compound & symmetry & system & theory & remark & result \\
\hline
wolframite-type scandium niobate(110) slab & - & d$_{slab}$ = 11.0 Å & DFT-PBEsol & - & electron affinity (EA) 3.60 eV \\
Gd$_{2}$Nb$_{2}$PO$_{7}$ & P1 & dopants far apart & HISS & - & calculated widest band gap in the vicinity of the Fermi level 2.592 eV; calculated electronic gap between occupied and empty levels 2.592 eV; M$_{tot}$ per cell 28 μB; maximum local spin moment 6.941 μB \\
Ca$_{3}$Mg$_{3}$In$_{2}$(10$\bar{1}$0) slab & P$\bar{6}$2m & d$_{slab}$ = 13.9 Å & DFT-r2SCAN & - & density of electronic states g(E) within roughly 0.2 eV on either side of the Fermi level 0.729 states/eV per atom \\
Ta$_{4}$VS$_{8}$ & Cm & - & DFT-r2SCAN & doubtful: the cell and its end members may not have kept one structure & V$_{5}$S$_{8}$–Ta$_{5}$S$_{8}$ mixing energy (C2/m endmembers as reference) -24.29 meV atom⁻¹ \\
Hf$_{5}$CN$_{4}$(110) slab & C2/m & d$_{slab}$ = 9.1 Å & DFT-r2SCAN & - & vacuum work function 3.51 eV \\
KNa$_{4}$I$_{5}$(100) slab & Immm & d$_{slab}$ = 4.6 Å & DFT-PBEsol & - & surface formation energy 0.18 J/m² \\
B$_{4}$Si$_{4}$Ge$_{4}$As$_{3}$P & P2 & - & DFT-PBEsol & - & calculated E$_{g}$ 0.00 eV \\
α-NbPd$_{3}$ & - & gallium incorporated on the niobium sublattice (GaNb), 1 in every 9 substituted & DFT-PBEsol & - & density of electronic states g(E) within roughly 0.4 eV on either side of the Fermi level 0.492 states/eV per atom \\
RuNi$_{3}$Si$_{8}$ & Fmmm & arsenic incorporated on the silicon sublattice (AsSi), 1 in every 16 substituted & DFT-r2SCAN & - & density of electronic states g(E) within roughly 0.4 eV on either side of the Fermi level 0.200 states/eV per atom \\
VPtB & Cmcm & - & DFT-r2SCAN & - & cell parameter a 3.117 Å; lattice constant b 14.71 Å; cell length c 2.930 Å; theoretical density 12.70 g/cm³; average distance from each atom to its closest neighbor 2.079 Å; closest atom–atom distance 1.722 Å \\
Mg$_{2}$Pt$_{3}$Ga$_{2}$ & R$\bar{3}$m & - & mBEEF & - & density of electronic states g(E) within roughly 0.4 eV on either side of the Fermi level 0.235 states/eV per atom \\
Ag$_{2}$SiS$_{3}$ & Cc & platinum incorporated on the silver sublattice (PtAg) (site 1 of 2), 1 in every 12 substituted & GW (G0W0 from r2SCAN) & doubtful & calculated widest band gap in the vicinity of the Fermi level 1.140 eV; calculated electronic gap between occupied and empty levels 1.140 eV \\